Simulation summary

F3 Rh1 in R-3c, fluorine interstitial | r2SCAN with HSE06 band edges | no. of unpaired electrons for defect charge +1: 0.00 | no. of unpaired electrons for defect charge 0: 1 | no. of unpaired electrons for defect charge -1: 0.00
Hg2 Te3 Zn1 in Cc, tellurium-on-mercury antisite, site 4a at 0 0.08 0 | r2SCAN+rVV10 with HSE06 band edges | no. of unpaired electrons for defect charge +2: 0.00 | no. of unpaired electrons for defect charge +1: 1 | no. of unpaired electrons for defect charge 0: 0.00
Ga2 S3 in Imm2, substitutional chromium on the gallium site | r2SCAN with HSE06 band edges | no. of unpaired electrons for defect charge +1: 2 | no. of unpaired electrons for defect charge 0: 3 | no. of unpaired electrons for defect charge -1: 4 | no. of unpaired electrons for defect charge -2: 5
Ca1 F5 In1 in C2/c, fluorine interstitial | r2SCAN with HSE06 band edges | no. of unpaired electrons for defect charge +1: 0.00 | no. of unpaired electrons for defect charge 0: 1 | no. of unpaired electrons for defect charge -1: 0.00
C9H10N4S2 in P-1, carbon vacancy, site 2i at 0.09 0.72 0.44 | r2SCAN+rVV10 with HSE06 band edges | no. of unpaired electrons for defect charge 0: 0.00 | no. of unpaired electrons for defect charge -1: 1
moganite (SiO2), substitutional carbon on the oxygen site, site 8f at 0.21 0.43 0.69 | r2SCAN with HSE06 band edges (remark: further charges may be stable) | no. of unpaired electrons for defect charge +4: 0.00 | no. of unpaired electrons for defect charge +2: 0.00 | no. of unpaired electrons for defect charge 0: 2 | no. of unpaired electrons for defect charge -1: 1 | no. of unpaired electrons for defect charge -2: 0.00
Ag1 O4 V1 Zn1 in I-4, substitutional strontium on the silver site | r2SCAN with HSE06 band edges (remark: further charges may be stable) | no. of unpaired electrons for defect charge +1: 0.00 | no. of unpaired electrons for defect charge 0: 1
rhombohedral BaTiO3, substitutional copper on the barium site | r2SCAN with HSE06 band edges | no. of unpaired electrons for defect charge +1: 0.00 | no. of unpaired electrons for defect charge 0: 1 | no. of unpaired electrons for defect charge -1: 0.00
WMoS4 in P-6m2, S on Mo's site | r2SCAN+rVV10 with HSE06 band edges (remark: further charges may be stable) | no. of unpaired electrons for defect charge 0: 0.00 | no. of unpaired electrons for defect charge -1: 1
Lu3 O6 Sc1 in R-3, lutetium interstitial | r2SCAN with HSE06 band edges | no. of unpaired electrons for defect charge +3: 0.00 | no. of unpaired electrons for defect charge +2: 1 | no. of unpaired electrons for defect charge +1: 0.00 | no. of unpaired electrons for defect charge 0: 1 | no. of unpaired electrons for defect charge -1: 2
rutile GeO2 in P42/mnm, substitutional carbon on the oxygen site | r2SCAN with HSE06 band edges (remark: further charges may be stable) | no. of unpaired electrons for defect charge 0: 0.00 | no. of unpaired electrons for defect charge -1: 1
Ca1 O21 P6 Ta2 in C2/m, substitutional fluorine on the oxygen site, site 4i at 0.28 0 0.46 | r2SCAN with HSE06 band edges (remark: further charges may be stable; Its formation energy is below zero at every Fermi level, so either the crystal takes up this defect in bulk, or a competing phase that would limit it isn't listed) | no. of unpaired electrons for defect charge +1: 0.00 | no. of unpaired electrons for defect charge 0: 1
Cl2 O2 W1 in Pmc21, chlorine-on-oxygen antisite, site 2a at 0 0.49 0.48 | r2SCAN+rVV10 with HSE06 band edges (remark: further charges may be stable) | no. of unpaired electrons for defect charge +1: 0.00 | no. of unpaired electrons for defect charge 0: 1
ordered ZnSe0.75S0.25 in R3m, substitutional nickel on the zinc site, site 3a at 0 0 0.25 | r2SCAN with HSE06 band edges | no. of unpaired electrons for defect charge +1: 3 | no. of unpaired electrons for defect charge 0: 2 | no. of unpaired electrons for defect charge -1: 1
Cs2O2 in Immm, O vacancy | r2SCAN+rVV10 with HSE06 band edges | no. of unpaired electrons for defect charge 0: 0.00 | no. of unpaired electrons for defect charge -1: 1
O8 Sr2 Zr3 in C2/m, oxygen interstitial | r2SCAN with HSE06 band edges (remark: further charges may be stable) | no. of unpaired electrons for defect charge +3: 1 | no. of unpaired electrons for defect charge +2: 0.00 | no. of unpaired electrons for defect charge +1: 1 | no. of unpaired electrons for defect charge 0: 0.00 | no. of unpaired electrons for defect charge -2: 0.00